DFT results

According to r²SCAN+rVV10 with HSE06 band edges, Ga vacancy in Ba2GaGeN in P21/m (in the growth that favours it most) (remark: further charges may be stable) has a formation energy (EF = Eg/2) of 1.33 eV. At the r²SCAN+rVV10 with HSE06 band edges level, a vacancy on the Cu sublattice in GaCuLa2Se5 in Cmc2_1 (in the growth regime where the defect forms most readily) shows an energy of formation for net charge +1 with the electron chemical potential at the VBM of 1.09 eV, an energy of formation for net charge 0 with the electron chemical potential at the VBM of 0.84 eV and an energy of formation for net charge -1 with the electron chemical potential at the VBM of 0.87 eV. According to r2SCAN meta-GGA, the HgMgS2 (01-18) surface in R3m (terminated by HgS (out of HgMgS2) over HgMgS2, from the bulk band edges) has an EA of 5.07 eV. According to r2SCAN meta-GGA, the (001) surface of murashkoite (iron(III) phosphide) (terminated by P over Fe) has a surface energy σ of 2.17 J m-2. According to r2SCAN meta-GGA, the T′-neodymium copper oxide (001) surface in I4/mmm (terminated by a half-occupied layer of CuO2 over Nd) has a surface energy σ of 1.30 J m-2. At the r2SCAN meta-GGA level, a dilute Si solute in CoNbAs in Pnma (remark: it replaces As) shows a ΔH_sol at saturation of -0.21 eV and a ΔV on adding the solute of -2.2 Å³ per solute atom. According to r2SCAN meta-GGA, the Rh2SrF11 (101) surface in I4/mcm (terminated by F over F and F, from the bulk band edges) has an EA of 7.98 eV. At the r²SCAN+U level, the MnCa5O6 (51-1) surface in C2/m (terminated by MnCa5O6 over MnCa5O6) shows an occupied surface-state level above the bulk VBM of 0.15 eV, a lowest empty surface level below the bottom of the conduction band of 0.74 eV and a directionally averaged tensile surface stress of 2.2 N/m. At the r2SCAN meta-GGA level, a dilute Mn solute in D022 TiAl3 in I4/mmm (remark: it replaces Ti; with a chemical potential of -1.72 eV for the replaced atom) shows an enthalpy of dissolution of the solute from its elemental form of -0.68 eV. According to r²SCAN+rVV10, the Ge2Sb2S5 (11-21) surface in P-3m1 (terminated by S over Ge) has a surface energy σ of 0.34 J m-2. According to r²SCAN with HSE06 band edges, Mg substituting for Sc in Ba3ScCO3F7 in Cmcm has an E(0/-) - E_VBM of 1.42 eV and an E_CBM - E(0/-) of 5.72 eV. At the r2SCAN meta-GGA level, ScMn3Ba4O12 in R-3m shows a Mn–O nearest-neighbor distance of 1.83 Å, a Sc–O nearest-neighbor distance of 2.10 Å and a Ba–O nearest-neighbor distance of 2.81 Å.